Simulation summary

At the RPBE level, a (1 1 0)-oriented surface of Zn6Ni7Ge2 in Fd-3m shows a RPBE E_ads(H2O, molecular) of -0.17 eV. According to OFR2, Pb2Pd21P6 in Fm-3m has an enthalpy of formation of -0.47 eV/atom. At the r²SCAN level, thortveitite-type Ca2As2O7 shows an enthalpy of formation of -2.27 eV/atom. According to HSE06 with spin-orbit coupling where it matters, over all directions, α-quartz-type GaAsO4 in P3121 has an electron effective mass of 0.44 mₑ. According to r²SCAN, a (1 1 1)-oriented surface of Pt2Ni3Fe3 in Pmmm has a surface energy per unit area of 2.25 J/m2. At the r²SCAN+U level, gamma-V2CoO6 shows a modulus of rigidity (G) of 55 GPa and a Young's modulus of 140 GPa. At the r²SCAN level, a (0 1 0)-oriented surface of Sr16Si7O32N in P1 shows a surface energy per unit area of 0.79 J/m2. According to r²SCAN, a (1 1 1)-oriented surface of WScB3 in Cmcm has a surface energy per unit area of 2.73 J/m2. At the r²SCAN level, a (1 1 0)-oriented surface of GaNiY2Si5 in Amm2 (no spin) shows a work function Φ of 3.90 eV. According to r²SCAN, SnCrRu2 in Fm-3m has a modulus of rigidity (G) of 128 GPa and a Young's modulus of 323 GPa. At the RPBE level, a (01-11)-oriented surface of Al3Pt2 in P-3m1 shows a DFT (RPBE) adsorption energy for H* of 0.13 eV. According to band alignment in G0W0 (on r²SCAN's bands), the (010) surface of CdAlSbSe in Pca21 has a quasiparticle ionisation energy (IE) from G_0W_0 of 5.90 eV and an EA (G0W0, most stable surface) of 3.88 eV. At the r²SCAN+rVV10 level, Rb2Sn2Te3 in P21/c shows a calculated density of 4.76 g/cm^3, a ΔE vs. competing phases of 45 meV/atom and a cohesive energy E_c of 3.01 eV/atom. At the r²SCAN level, a (0 1 0)-oriented surface of Cu2GeSeS2 in Imm2 shows a surface energy per unit area of 0.41 J/m2. According to GW (G0W0 from r²SCAN), Ga4SiO8 in C2/m (start: r²SCAN) has a computed energy gap of 5.65 eV. According to r²SCAN, Al3PdHf2 in P6_3/mmc has an rms group velocity of electrons at the Fermi energy of 3.69 10⁵ m/s, a plasma frequency along the a axis of 2.98 eV, a b-axis plasma frequency of 2.98 eV and a plasma frequency for light polarized along c of 4.43 eV.